Computed values

We ran DFT (r2SCAN) on Ba4MgO5 (space group I4/m) and found that its formation enthalpy is -2.61 eV per atom.

We ran hybrid DFT (HSE06) on SrAu3Ge (space group P4/nmm) and found that its formation enthalpy is -0.51 eV per atom.

We ran hybrid DFT (HSE06) on B6P3BiSb2 (space group P3m1) (remark: doubtful: it includes the strain energy of another functional's geometry) and found that its formation enthalpy is 0.20 eV per atom.

We ran DFT (PBEsol) on HfMo2C2 (space group R-3m) and found that its formation enthalpy is -0.46 eV per atom.

When Ag2HgGeSe2Te2 (space group P1) is calculated with DFT (r2SCAN), the formation enthalpy is -0.14 eV per atom.

When Pt5CuP (space group P4/mmm) is calculated with optPBE-vdW, the formation enthalpy is -0.21 eV per atom.

When MnCoCu2Te4 (space group P-42m) is calculated with PET-OMat-S (machine-learned potential), the formation enthalpy is -0.09 eV per atom.

When TiVCu (space group Cmmm) is calculated with hybrid DFT (HSE06), the formation enthalpy is 0.06 eV per atom.